DFT results

[ωB97X-D3(BJ)] the gas-phase oxidative addition RhCl3 + Si2H6 → Rh(SiH3)2Cl3 (remark: a ground state's spin is unsure): Rh partial charge in the first reactant (Hirshfeld scheme) = 0.47 e